Computed values

Compound & Space group & Case & Functional & Remark & Q (V_Sc mechanism, equilibrium, Sc-rich, from the most stable site) [eV] & Q (V_Sc mechanism, equilibrium, Al-rich, from the most stable site) [eV] \\
\hline
ScAl & Pm-3m & dissolved Ir, rich limits set by the pure elements or spontaneous vacancies, ignoring other compounds & optB86b-vdW on r²SCAN geometries & the same calculation in r2SCAN missed its lab check; may not be converged with the cell's size; this route is in doubt & 4.27 & 1.42 \\